Calculated properties

formula	space group	theory	bulk modulus [GPa]
HfZr<sub>2</sub>C	R-3m	r²SCAN	127